Simulation summary

According to B3LYP, CS2 [P42/mnm] (at 2 GPa) has a computed Eg (direct) of 3.652 eV.
According to AM05, ZrNi2In5 [I4/mmm] has a density of states within about 0.2 eV of the Fermi energy of 0.374 states/eV per atom.
At the PBEsol level, VTaS4 [Pnc2] shows a density of states within about 0.4 eV of the Fermi energy of 0.615 states/eV per atom and a total energy with respect to the P2/c-ordered phase of 1.648 meV per atom.
At the mBJ level, TlSe-type TlInTe2 (ε_biax = -3% in the (100) plane, all other strains zero) shows a computed Eg (direct) of 0.994 eV.
At the HSE06 level, Ca2Ir4InSi3 [P-4m2] shows a computed electronic band gap of 0.0 eV.
According to PBEsol, FeCo4Ni8 [C2/m] (at 4 GPa) has a volume per atom of 10 A^3/atom.
According to r²SCAN, ordered In0.75Al0.25P0.5Sb0.5 [Amm2] (uniaxial strain ∥ [100]: -2%) has a computed Eg (direct) of 0.327 eV.
According to rVV10, CCl2F3I [Cmce] (uniaxial strain ∥ [001]: -1.2%) (remark: doubtful) has an average electron effective mass of 1.29 m₀.
According to HSE06+D3, C4H8N2O2Se [P-1] ((010) plane strained biaxially by +1%) has a computed electronic band gap of 3.4 eV.
At the rev-vdW-DF2 level, PdGeS2Se [C2/m] (+1.5% biaxial strain in the (010) plane) shows an average electron effective mass of 0.38 m₀.
According to PBEsol, ordered Hf0.25Ti0.75O2 [Cm] (ε_biax = +2% in the (001) plane, all other strains zero) has an E_strained − E_unstrained of 11.07 meV per atom and a mean in-plane stress σ∥ (positive = tensile) of 7.436 GPa.
According to SCAN+rVV10, NbAu7 [Fm-3m] has a volume per atom of 17 A^3/atom.
According to HSE06+D3, C14H12F4At2N2 [P2_1/c] (remark: doubtful: two programs disagree under rVV10) has an average electron effective mass of 2.34 m₀.
According to PET-MAD-S 1.6 (machine-learned potential), a sheet of WMo2ReS8 (+2% uniaxial strain along a shortest lattice vector, other dimensions held) has an E_strained − E_unstrained of 4.702 meV per atom and a 2D uniaxial stress σ (positive in tension) of 2.465 N/m.
At the GLLB-SC level, GeIBr2 [C2/m] (remark: doubtful) shows an average electron effective mass of 1.32 m₀.
According to PBEsol, Co5Al4 [I4/mmm] ((001) plane strained biaxially by -1.5%) has a unit-cell parameter a of 7.477 Å, a lattice constant c of 3.735 Å, a mass density of 6.403 g/cm^3, a mean nearest-neighbour distance of 2.360 Å, a shortest Al nearest-neighbour distance of 2.276 Å and a longest Al bond length in the first coordination shell of 2.517 Å.